DFT results

Within PET-OMat-S (machine-learned potential), Ta3Nb4N7 (I4/mmm) (I4/mmm order with 57% unlike pairs) is found to have a bulk elastic modulus of 300 GPa. Hg2S7SeZn6 (#156) was studied in SevenNet-0 (machine-learned potential), where its bulk elastic modulus equals 61 GPa. Within PBEsol, cubic BaSnO3 (Pm-3m) (started as Pm-3m) is found to have a bulk elastic modulus of 150 GPa. As measured, BaSnO3 (Pm-3m) has a bulk modulus of 145.87 GPa (ceramic, 298 K, 95% dense, derived from measured E and G). Within PET-OMat-S (machine-learned potential), Al2CoNb (#123) is found to have a bulk elastic modulus of 156 GPa. FePd (P-6m2) was studied in PBEsol, where its bulk elastic modulus equals 194 GPa. Within optB88-vdW, Mg4O8SiSn (#216) is found to have a bulk elastic modulus of 149 GPa. Within PET-OMat-S (machine-learned potential), AsCuRhSb (#156) is found to have a bulk elastic modulus of 102 GPa. Within SevenNet-l3i5 (machine-learned potential), O4ScTa (#2) is found to have a bulk elastic modulus of 169 GPa.